Compound, Case, Functional, Remark, In 3d binding energy relative to the average for indium in the defect-free film [eV]
low-density a-InGaZnO₄ (ρ = 5.53 g/cm³), "In atom (with a share of the trapped electrons; neighbours O at 2.16, 2.22, 2.23 and 2.26 Å; nearest metal Zn at 2.95 Å; 2.74 Å from the defect) at interstitial H (charge -1; as a hydroxyl; nearest metals In at 2.6 Å, In at 2.7 Å, In at 2.9 Å, Ga at 3.1 Å and In at 3.3 Å)", HSE06 ΔSCF on r²SCAN geometries, "not checked against measurements; a learned potential made the glass; metals trap two of the electrons, and in HSE06 such forms are almost never as stable as charge +1; without the cell's charged background, about 0.2 eV higher per unit of positive charge", -0.39